Simulation summary

Formula; Symmetry; Case; Theory; Remark; Result
GaAl2Sb3; P2; Sn_Al defect (site 1 of 3), 1-in-8 replacement; HSE06; -; "calculated widest band gap in the vicinity of the Fermi level 0.949 eV; calculated gap between the highest occupied and lowest unoccupied levels 0.000 eV"
BaHOBr; Pnma; -; PBEsol; -; "calculated widest band gap in the vicinity of the Fermi level 4.306 eV; calculated gap between the highest occupied and lowest unoccupied levels 4.306 eV"
ZrMo2O8; P-3m1; -; mBEEF; -; "calculated widest band gap in the vicinity of the Fermi level 3.664 eV; calculated gap between the highest occupied and lowest unoccupied levels 3.664 eV"
In3Ga2AlAs6; Pm; -; PBE0; -; "calculated widest band gap in the vicinity of the Fermi level 1.356 eV; calculated gap between the highest occupied and lowest unoccupied levels 1.356 eV"
SrB2PbO6; R-3; neutral V_Sr defect, supercell of 40 atoms; r²SCAN; -; "calculated widest band gap in the vicinity of the Fermi level 2.188 eV; calculated gap between the highest occupied and lowest unoccupied levels 0.000 eV"
Zn5Se2Te3; Imm2; neutral Li interstitial, 30-atom cell; PBEsol; -; "calculated widest band gap in the vicinity of the Fermi level 0.927 eV; calculated gap between the highest occupied and lowest unoccupied levels 0.000 eV"
CuZn2WO6; P1; neutral V_Zn defect (5-fold site), supercell of 30 atoms; HSE06; doubtful; calculated widest band gap in the vicinity of the Fermi level 1.581 eV
ZrBrCl; -; Se_Cl defect in a sheet, x_Se = 25%; HISS; doubtful; calculated widest band gap in the vicinity of the Fermi level 0.798 eV
Ag4Zn2Sn2S2Te5I; P1; middle dopant pair; HSE06; -; "calculated widest band gap in the vicinity of the Fermi level 0.365 eV; calculated gap between the highest occupied and lowest unoccupied levels 0.365 eV"
BiVO4; C2; Sb_Bi defect, 1-in-4 replacement; CAM-B3LYP; -; "calculated widest band gap in the vicinity of the Fermi level 6.851 eV; calculated gap between the highest occupied and lowest unoccupied levels 6.851 eV"
BiSb3S6; P21/m; As_Sb defect (site 1 of 3), x_As = 16.7%; LDA; -; "calculated widest band gap in the vicinity of the Fermi level 0.419 eV; calculated gap between the highest occupied and lowest unoccupied levels 0.419 eV"
KIBr2; R-3m; Cl substituting for Br, 1 in 14; HSE06; -; "calculated widest band gap in the vicinity of the Fermi level 3.063 eV; calculated gap between the highest occupied and lowest unoccupied levels 3.063 eV"